DFT results

ScAsO₄ (scandium orthoarsenate) (I4₁/amd, #141), temperature: 300
functional: Boltzmann equation in PET-MAD, on a structure that the potential relaxed and DFT didn't
share of the lattice thermal conductivity that is tunnelling between modes at 300 K by the Boltzmann equation in a learned potential: 4.52 %
share of the heat-carrying phonons' scattering that is by four-phonon collisions at 300 K by the Boltzmann equation in a learned potential: 6.3 %
free path beyond which half of the heat is carried at 300 K by the Boltzmann equation in a learned potential: 27.5 nm
lattice thermal conductivity along a at 300 K by the Boltzmann equation in a learned potential: 9.77 W/(m K)
lattice thermal conductivity along b at 300 K by the Boltzmann equation in a learned potential: 9.77 W/(m K)
lattice thermal conductivity along c at 300 K by the Boltzmann equation in a learned potential: 13.62 W/(m K)

TaGaBa₂O₆ (Fm3̄m, #225), temperature: 300
functional: Boltzmann equation in PET-MAD, on a structure that the potential relaxed and DFT didn't
share of the lattice thermal conductivity that is tunnelling between modes at 300 K by the Boltzmann equation in a learned potential: 4.35 %
share of the heat-carrying phonons' scattering that is by four-phonon collisions at 300 K by the Boltzmann equation in a learned potential: 5.0 %
free path beyond which half of the heat is carried at 300 K by the Boltzmann equation in a learned potential: 30.5 nm
lattice thermal conductivity along a at 300 K by the Boltzmann equation in a learned potential: 9.59 W/(m K)
lattice thermal conductivity along b at 300 K by the Boltzmann equation in a learned potential: 9.59 W/(m K)
lattice thermal conductivity along c at 300 K by the Boltzmann equation in a learned potential: 9.59 W/(m K)